Computed values

According to DFT (LDA), MnHfH6 in #166 (remark: doubtful: it includes the strain energy of another functional's geometry) has a formation energy of -0.20 eV/atom.
At the hybrid DFT (HSE06) level, B2 MnPd (remark: not the ground state) shows a net magnetic moment of 2.43 μB/atom.
At the r2SCAN+rVV10 level, B6P2AsSb3 in #156 shows a formation energy of 0.11 eV/atom.
According to GAM, Zr4PdAg in #123 has a density of states within about 0.4 eV of the Fermi level of 0.667 states/eV per atom.